{"formula": "Ba2Pd3AuSn4", "sg": "P-4m2", "case": "neutral tin vacancy (site 2 of 3), vs. pure elements, 30 atoms/cell", "xc": "PET-OMat-S (machine-learned potential)", "defect formation energy [eV]": 1.5}
{"formula": "In4GaAs5", "sg": "Cm", "case": "neutral As vacancy (site 5 of 5), 30-atom cell, from the pure elements", "xc": "optB88-vdW", "defect formation energy [eV]": 2.0}
{"formula": "Mg4PdAg2", "sg": "R-3m", "case": "neutral Mg vacancy (7-fold site), 28-atom cell, from the pure elements", "xc": "HSE06", "remark": "doubtful: it includes the strain energy of another functional's geometry", "defect formation energy [eV]": 1.6}
{"formula": "LaZnRhGe2", "sg": "I-4m2", "case": "neutral carbon at an interstitial site, vs. pure elements, 25 atoms/cell", "xc": "r²SCAN", "defect formation energy [eV]": 2.8}
{"formula": "BaCu2Al3", "sg": "Cmcm", "case": "neutral Ba vacancy, 24-atom cell, from the pure elements", "xc": "HSE06", "remark": "doubtful: it includes the strain energy of another functional's geometry", "defect formation energy [eV]": 2.3}
{"formula": "Y2ScCu3", "sg": "P4/mmm", "case": "neutral scandium vacancy, vs. pure elements, 24 atoms/cell", "xc": "r²SCAN+rVV10", "defect formation energy [eV]": 2.8}
{"formula": "LuRhSn", "sg": "P31m", "case": "neutral lutetium vacancy, vs. pure elements, 27 atoms/cell", "xc": "PBEsol", "defect formation energy [eV]": 3.6}
{"formula": "Sr2Pd3InSn4", "sg": "P-4m2", "case": "neutral tin vacancy (site 1 of 3), vs. pure elements, 30 atoms/cell", "xc": "PET-OMAD-S (machine-learned potential)", "defect formation energy [eV]": 1.9}
{"formula": "MoRh7", "sg": "Fm-3m", "case": "neutral molybdenum vacancy, in the molybdenum-rich limit, using a cell of 32 atoms", "xc": "r²SCAN", "defect formation energy [eV]": 1.3}
{"formula": "Cd2STe", "sg": "I-42d", "case": "neutral tellurium-on-sulfur antisite, vs. pure elements, 40 atoms/cell", "xc": "PBEsol", "defect formation energy [eV]": 0.6}
{"formula": "CdHg2ZnTe4", "sg": "P1", "case": "neutral cadmium vacancy, vs. pure elements, 32 atoms/cell", "xc": "PET-MAD-S 1.6 (machine-learned potential)", "defect formation energy [eV]": 2.2}
{"formula": "ZrRu2Si2", "sg": "I4/mmm", "case": "neutral Si vacancy, 25-atom cell, from the pure elements", "xc": "PBEsol", "defect formation energy [eV]": 3.4}